DFT results

| Compound | Space group | System | Method | Remark | Result |
|---|---|---|---|---|---|
| Ga$_4$NP$_2$As | No. 115 | - | HSE06 | - | computed largest eigenvalue gap in the neighborhood of the Fermi level 1.026 eV; computed ε(lowest unoccupied) − ε(highest occupied) 1.026 eV |
| RhNi$_3$ | No. 221 | (111) face, 6.2 Å thick layer | HSEsol | doubtful: it includes the strain energy of another functional's geometry | surface energy per unit area 1.52 J m-2 |
| Tl$_2$HfBr$_2$I$_4$ | No. 12 | - | WC | - | CBM effective mass 1.12 m₀ |
| InAlSe2 | Cc | (010) surface, 13.0 Å film | HISS | doubtful: it includes the strain energy of another functional's geometry | surface energy per unit area 0.21 J m-2 |
| Hf2Ti3Al2C3 | R-3m | Ta substituting for Ti (3-fold site), 1 in 12 | r²SCAN | - | a 3.160 Å; c lattice constant 49.40 Å; average distance from the impurity site to the 3 nearest atoms 2.156 Å; volume change per atom 0.049 % |
| CsCu3S2 | P-3m1 | neutral Cu-on-S antisite, 36-atom cell | HSE06 | - | computed ε(lowest unoccupied) − ε(highest occupied) 0.960 eV; net spin magnetisation per cell 1 Bohr magnetons; maximum site-projected spin moment 0.130 Bohr magnetons |
| K$_2$PbSnGeSe$_4$ | No. 8 | - | r²SCAN | doubtful | directionally averaged hole effective mass (harmonic mean) 0.332 m₀ |
| LaCu$_2$Al$_3$ | No. 191 | Co at the Cu position (Co$_{Cu}$), 1/18 substitution | PBEsol | - | DOS within ~0.4 eV of E$_F$ 0.361 states/eV per atom |
| Pt$_7$PdGe$_3$Si$_5$ | No. 6 | neutral Pd antisite on the Ge site (Pd$_{Ge}$) (next to 2 Ge, 2 Pd and 4 Pt), supercell size: 32 atoms | PBEsol | - | DOS within ~0.4 eV of E$_F$ 0.251 states/eV per atom |
| Ni4AuS8 | F-43m | neutral S vacancy (3-fold site), 26-atom cell, from the pure elements | r²SCAN | - | formation energy 0.74 eV |
| Hf$_4$Rh$_3$Zn | No. 139 | (100) face, 6.9 Å thick layer | HSE06 | doubtful: it includes the strain energy of another functional's geometry | surface energy per unit area 1.58 J m-2 |
| Sr$_2$AgGa$_4$Ge$_3$ | No. 21 | Al at the Ge position (Al$_{Ge}$) (4-fold site), 1/9 substitution | MACE-MPA-0 (machine-learned potential) | doubtful | substitution energy -0.24 eV |